Simulation summary

Crystal & System & Functional & Remark & qB(reacting Mo, TS) [e] & qB(reacting Cl, TS) [e] \\
\hline
bare Ta(110) & reaction MoCl4* → MoCl3* + Cl* (further dissociation; following MoCl5 → MoCl4* + Cl*; the grafted Mo is bonded to four Ta of the surface), 1.23 nm² cell & r2SCAN+rVV10 & the starting surface has a lower form & 0.21 & -0.72 \\